DFT results

With DFT (PBEsol), we obtain for YZr2Zn9 in R-3m a bulk modulus of 105 GPa.

Calculations on a (110) film of Pd3Te (about 14 Å thick, with Pt for the outermost Pd) with DFT (PBEsol) yield a computed band gap of 0.00 eV.